Simulation summary

amorphous GaZnO_x (Ga/Zn = 1/1), Ga atom (bonded to 4 O; to 5 O without the defect; 2.31 Å from the defect) at an O vacancy with one H 2.2 Å away (charge -1; as H on metal; the missing O was bonded to 1 Ga and 3 Zn; the metals nearest to the vacant site are Zn at 1.5 Å, Zn at 1.9 Å, Zn at 2.1 Å, Ga at 2.3 Å and Ga at 3.4 Å) by r²SCAN (remark: not checked against measurements; a learned potential made the glass; the structure isn't a minimum in HSE06; metals trap two of the electrons; without the cell's charged background, about 0.2 eV higher per unit of positive charge; with the core hole its sign may differ) -> initial-state Ga 1s binding-energy shift (relative to its element's mean in the defect-free film) 0.19 eV, initial-state Ga 1s binding-energy shift (relative to the same atom without the defect) 0.65 eV